First-principles data

Within PBEsol+DMFT, a Nb dopant on a Fe site in CsCl-type FeAl (1 out of 16) is found to have a largest lasting moment of a d shell in the paramagnet of 1.260 μB and a largest instantaneous moment of a d shell of 2.023 μB.

Within PBEsol+DMFT, calcium chromium manganese phosphide (CaCrMnP$_{2}$) (space group No. 119) is found to have a largest lasting moment of a d shell in the paramagnet of 1.561 μB and a largest instantaneous moment of a d shell of 2.375 μB.

Within PBEsol+DMFT, the (001) face of intermetallic Ti$_{5}$MnIr$_{6}$ (space group No. 10) (6.6 Å slab) (remark: not the ground state) is found to have a largest lasting moment of a d shell in the paramagnet of 3.447 μB and a largest instantaneous moment of a d shell of 3.634 μB.

Neutral Bi on the Fe site in barium iron bismuth oxide (Ba$_{3}$Fe$_{2}$BiO$_{9}$) (space group No. 164) (simulation box of 30 atoms) was studied in PBEsol+DMFT, where its largest lasting moment of a d shell in the paramagnet equals 4.494 μB and its largest instantaneous moment of a d shell equals 4.549 μB.

strontium titanium nickel arsenide (SrTiNiAs$_{2}$) (space group No. 119) was studied in PBEsol+DMFT, where its largest lasting moment of a d shell in the paramagnet equals 0.090 μB, its largest instantaneous moment of a d shell equals 1.617 μB and its mass enhancement of the quasiparticles equals 1.319.

Within PBEsol+DMFT, calcium rhodium gallium germanide (Ca$_{3}$RhGa$_{3}$Ge$_{2}$) (space group No. 189) is found to have a largest lasting moment of a d shell in the paramagnet of 0.047 μB and a largest instantaneous moment of a d shell of 1.106 μB.

RhPtGe (space group F-43m) was studied in PBEsol+DMFT, where its largest lasting moment of a d shell in the paramagnet equals 0.045 μB, its largest instantaneous moment of a d shell equals 1.176 μB and its mass enhancement of the quasiparticles equals 1.074.

Within PBEsol+DMFT, a F dopant on a N site in anti-NiAs-type NbN (dopant: F, 12.5%) is found to have a largest lasting moment of a d shell in the paramagnet of 0.057 μB and a largest instantaneous moment of a d shell of 1.582 μB.